Calculated properties

amorphous Al2O3 surface with an OH density of 7.2 nm⁻², reaction SnCl4 → SnCl3* + Cl*, in-plane cell area 1.11 nm², pressure of the gas 10 Pa
functional: transition-state theory on optB88-vdW//r2SCAN+rVV10
remark: r2SCAN+rVV10 missed its lab check on sticking probabilities; one patch of a glass that a learned potential made; other bonds change too; the slab has a lower form; with estimated vibrations
log10 of the rate constant of the reaction from the adsorbed state in s⁻¹ (250 °C): 6.6

clean W(110), reaction MoCp2H2 → MoH(C5H5)2* + H* (MoCp2H2 = bis(cyclopentadienyl)dihydridomolybdenum) at a full inhibitor layer of acetylacetone (enol) (bound by Hacac → C5H7O2* + ½ H2; 2.7 per nm²), in-plane cell area 1.48 nm², pressure of the gas 10 Pa
functional: transition-state theory on optB88-vdW//r2SCAN+rVV10
remark: not checked against measurements; a higher saddle may lie on the way; from a constrained structure, not a true saddle; other bonds change too; the inhibitors move aside, over an unknown barrier; the top may be a constrained point on the way into the layer; with estimated vibrations
log10 of the rate constant of the reaction from the adsorbed state in s⁻¹ (250 °C): -17.9